Formula  Space group  Case  Functional  Remark  Result  lab value
SbTaC2  -  sheet  LDA+U  doubtful  valence band maximum below the vacuum level 6.38 eV  -
monoclinic ordered Ta0.5Nb0.5C  C2/m  -  r²SCAN  -  E_f -0.72 eV atom⁻¹  -
monoclinic PtSnTe4  P2/m  uniaxially strained by +2.4% along [010], zero transverse strain  GGA-PBEsol  -  density of states N(E) averaged over approximately EF ± 0.2 eV 0.385 states/eV per atom; strain energy 5.503 meV atom⁻¹; uniaxial stress (+ tensile, − compressive) 2.715 GPa  -
trigonal HfPbK2O4  P-3m1  -  GGA-PBEsol  -  density ρ 5.940 g cm⁻³; mean nearest-neighbour distance 2.299 Å; cell parameter a 3.464 Å; c-axis length 14.20 Å; mean bond length between the K site and its 2 nearest neighbours 2.525 Å  -
monoclinic Bi2Sc2As3Br3  C2/m  using the Sc2Bi2As3I3 cell parameters  DFT-LDA  -  density of states N(E) averaged over approximately EF ± 0.2 eV 0.139 states/eV per atom  -
HfZrW4  F-43m  +4.5% biaxial strain in the (001) plane  DFT-LDA  -  calculated band gap 0.00 eV  -
NASICON-type Sn2RbP3O12  -  +0.8% uniaxial strain parallel to [0001]  GGA-PBEsol  -  average electron effective mass 0.52 mₑ  -
orthorhombic Al2PtHf  Pmc2_1  using the TiPtAl2 cell parameters  GGA-PBEsol  -  mean nearest-neighbour distance 2.662 Å; mean bond length between the Hf site and its 12 nearest neighbours 2.790 Å  -
monoclinic Hf6CN5  C2/m  -  r²SCAN  -  density of states N(E) averaged over approximately EF ± 0.4 eV 0.242 states/eV per atom  -
VSnS4  Cmmm  at 3 GPa  r²SCAN  -  net magnetization 0.18 Bohr magnetons per atom  -
rhombohedral Al2Zn3Pt3  R3m  -  PET-OMAD-S (machine-learned potential)  -  lowest q = 0 optical phonon frequency ν_opt (minus sign if imaginary) 33.71 1/cm  -
tetragonal Si2Sb2O  I4/mmm  -  MACE-MPA-0 (machine-learned potential)  -  E_f -0.40 eV atom⁻¹  -
WSSe  P-3m1  -  r²SCAN  -  harmonic mean of the directional hole effective masses 0.879 mₑ  -
hexagonal Ru2TaN3  P-6m2  -  RPBE  -  density of states N(E) averaged over approximately EF ± 0.2 eV 0.983 states/eV per atom  -
cubic Ni6FeMn  Fm-3m  -  GGA-PBEsol  -  volume per atom 10.7 A^3/atom  -
tetragonal CrCaF4  I4/mcm  NM calculation  r²SCAN  -  calculated band gap 0.18 eV  -
cubic ordered LiIn0.5Al0.5  Fm-3m  using the Li2AgAl cell parameters  GGA-PBE  without LO-TO splitting  ω_max(Γ) 395 1/cm  -
rhombohedral ZrSi2N4  R3m  using the GeSi2N4 cell parameters  GGA-PBEsol  -  low-frequency dielectric constant 20.9  -
PtSn2VS8  -  sheet  DFT-LDA  -  cell parameter a 6.123 Å; b-axis length 7.056 Å; mean nearest-neighbour distance 2.371 Å; thickness excluding van der Waals radii 2.943 Å; shortest center-to-vertex distance in the Pt coordination polyhedron 2.349 Å; largest Pt–ligand distance in the first coordination shell 2.368 Å  -
tetragonal Al2AgTi  P4/mmm  pressure: 1.5 GPa  DFT-LDA  -  volume per atom 15.1 A^3/atom  -
tetragonal IrO2  P4_2/mnm  (110) biaxial strain, ε = +2%  r²SCAN  -  ε⊥ (normal to the (110) plane) -1.021 %  -
monoclinic VNbTiN3  C2/m  -  GGA-PBEsol  -  density of states N(E) averaged over approximately EF ± 0.4 eV 0.539 states/eV per atom  -
hexagonal Co6TiSi6  P6/mmm  -  GGA-PBEsol  -  net magnetization 0.04 Bohr magnetons per atom  -
AsNbO4  Cmmm  -  mBJ  -  harmonic mean of the directional hole effective masses 1.015 mₑ  -
monoclinic AlGaNAs  Cm  ordering with Cm symmetry, 58% of pairs unlike  GGA-PBEsol  -  density of states N(E) averaged over approximately EF ± 0.4 eV 0.055 states/eV per atom; E − E(Pm ordering) -0.892 meV atom⁻¹  -
GaS  -  sheet  WC  -  lowest q = 0 optical phonon frequency ν_opt (minus sign if imaginary) 67.14 1/cm  -
Sr2H2ClBr  P4mm  at 8 GPa  PET-OMAD-S (machine-learned potential)  without LO-TO splitting  ω_max(Γ) 1066 1/cm  -
zinc-blende GaN  F-43m  +1.5% uniaxial strain parallel to [111]  GGA-PBE  -  low-frequency dielectric constant 11.3  unstrained GaN (zincblende, F-43m): static permittivity 9.4 (300 K)
Li2YBiS4  C2/m  -  WC  -  calculated smallest valence-to-conduction band gap at the same k-point 2.369 eV  -
SnPbNF  -  sheet, in-plane strain: -2.4%, biaxial  GGA-PBEsol  -  electron affinity χ 5.17 eV  -
LiBF4  P-43m  -  PET-MAD-S 1.6 (machine-learned potential)  -  bulk modulus 44 GPa  -
tetragonal Ti2HfSr3O9  P4/mmm  -  GGA-PBE  -  harmonic mean of the directional hole effective masses 1.520 mₑ  -